Calculated properties

Zn2AgMg4Sr [R-3m], Cd substitutional on Ag (CdAg), 25% Cd-doped by r²SCAN-L -> DOS within ~0.4 eV of EF 0.423 states/eV per atom
Al2Pd8Sb [C2/m] by r²SCAN -> DOS within ~0.4 eV of EF 0.382 states/eV per atom
PdRu3Ti8 [P4/mmm], neutral Ti vacancy defect (VTi) (site 3 of 4), supercell size: 48 atoms by PBEsol -> DOS within ~0.4 eV of EF 0.933 states/eV per atom
Hf2V3Rh [R-3m] by r²SCAN+SOC -> DOS within ~0.4 eV of EF 0.796 states/eV per atom
BiInAu4Sb2 [I4/mmm], Pb substitutional on Bi (PbBi), 1/4 substitution by GAM -> DOS within ~0.4 eV of EF 0.461 states/eV per atom
SnInPt2Ba2Ge4 [P4mm] by HSEsol -> DOS within ~0.4 eV of EF 0.281 states/eV per atom
Al3Ru4B2 [P4/mmm] by r²SCAN+D3(BJ)-ATM -> DOS within ~0.4 eV of EF 0.253 states/eV per atom
GaNi3Ca2Si4 [C222], Ag substitutional on Ni (AgNi) (4-fold site), 1/9 substitution by HSE06 -> DOS within ~0.4 eV of EF 0.273 states/eV per atom
Y3Ca2LiS6 [C2/m] by LDA -> DOS within ~0.4 eV of EF 0.303 states/eV per atom
NiAs-type SnPt [P63/mmc], W substitutional on Pt (WPt), 1/16 substitution by r²SCAN -> DOS within ~0.4 eV of EF 0.392 states/eV per atom
AlMnB [P2/m] by HSE06 -> DOS within ~0.4 eV of EF 0.128 states/eV per atom
Ti3Zr3Ge2Si [P31m] by r²SCAN+SOC -> DOS within ~0.4 eV of EF 0.651 states/eV per atom